| Crystal | Case | Method | Remark | E_a,app (from the gas-phase reactant) [eV] |
|---|---|---|---|---|
| reaction Ru(Me-amd)2(CO)2* → Ru(CH3NC(CH3)NCH2)(Me-amd)(CO)2* + H* on Ru(10-15) precovered with 10.6 B per nm² | 1.69 nm² cell, Me-amd: N,N'-dimethylacetamidinate | RPBE//rev-vdW-DF2 | the barrier may be far too high, as the path may not begin at the reactant's lowest pose; the surface itself rearranges; the search may have missed a lower arrangement of the layer | -0.06 |